First-principles data

PBEsol run on Ta₃NbW₂Pt₂ in Pmm2, #25 finished: formation energy per atom = -0.30 eV per atom
LDA run on NbTi2SSe5 in P3m1 (remark: doubtful: it includes the strain energy of another functional's geometry) finished: formation energy per atom = -1.16 eV per atom
r²SCAN run on CdMg₃Te₄ in Pmm2, #25 finished: formation energy per atom = -0.93 eV per atom
AM05 run on TaMn2Ga in Fm-3m finished: formation energy per atom = -0.25 eV per atom
rMS-RPBEl run on TiCo₂Al₅ in P2/m, #10 finished: formation energy per atom = -0.19 eV per atom
MACE-MPA-0 (machine-learned potential) run on CuMg₂GaTe₄ in I-42m, #121 finished: formation energy per atom = -0.58 eV per atom
r²SCAN run on Mg₂HgZnSeTe₃ in P1, #1 finished: formation energy per atom = -0.77 eV per atom
SCAN+rVV10 run on MgGeSe₂ in P4/mmm, #123 finished: formation energy per atom = -0.80 eV per atom